DFT results

Ti8C2N3 in C2/m, no. 12, at 3 GPa by GGA-PBEsol => theoretical electronic band gap 0.0 eV